DFT results

| formula | space group | method | enthalpy of formation [eV/atom] |
|---|---|---|---|
| orthorhombic Ca₂Pb₄Te₃Se₃ | Pmmm | LAK | -1.01 |